Calculated properties

## KCuO (space group I4/mmm)
r2SCAN results
magnitude of the Cu quadrupole coupling constant: 48.5 MHz
frequency of the uppermost Cu NQR line: 24.3 MHz
principal EFG component V<sub>zz</sub> at the O site: -5.81 ×10²¹ V/m²
O-site field-gradient asymmetry parameter: 0.15
magnitude of the O quadrupole coupling constant: 3.59 MHz
frequency of the uppermost O NQR line: 1.07 MHz

## Zr<sub>10</sub>Bi<sub>3</sub>Sb<sub>3</sub> (space group P-62m)
r2SCAN results
magnitude of the Sb quadrupole coupling constant: 132 MHz
frequency of the uppermost Sb NQR line: 37.0 MHz

## Ti<sub>2</sub>InN (space group P6<sub>3</sub>/mmc)
r2SCAN results
magnitude of the In quadrupole coupling constant: 413 MHz
frequency of the uppermost In NQR line: 68.8 MHz
principal EFG component V<sub>zz</sub> at the N site: -0.04 ×10²¹ V/m²
N-site field-gradient asymmetry parameter: 0.00
magnitude of the N quadrupole coupling constant: 0.021 MHz
frequency of the uppermost N NQR line: 0.016 MHz

## 1T-HfS<sub>2</sub>
r²SCAN+rVV10 results
magnitude of the S quadrupole coupling constant: 0.699 MHz
frequency of the uppermost S NQR line: 0.349 MHz

## ZnMnSe<sub>2</sub> (space group R3m)
r2SCAN results
magnitude of the Mn quadrupole coupling constant: 2.80 MHz
frequency of the uppermost Mn NQR line: 0.766 MHz

## SrPdZn<sub>2</sub> (space group R3m)
r2SCAN results
magnitude of the Pd quadrupole coupling constant: 153 MHz
frequency of the uppermost Pd NQR line: 45.8 MHz

## Ca<sub>2</sub>Pd<sub>4</sub>Ga<sub>5</sub> (space group Fmmm)
r2SCAN results
magnitude of the Pd quadrupole coupling constant: 35.6 MHz
frequency of the uppermost Pd NQR line: 9.43 MHz

## La2MgSb4 (space group P-4m2)
r²SCAN+rVV10 results
magnitude of the Mg quadrupole coupling constant: 3.11 MHz
frequency of the uppermost Mg NQR line: 0.934 MHz